Within PBEsol+D3(BJ), Ca4ZnCdN4 (space group Cmmm) (remark: doubtful: it includes the strain energy of another functional's geometry) is found to have an energy of mixing from Ca2ZnN2 and Ca2CdN2 in the I4/mmm structure of 6.202 meV/atom.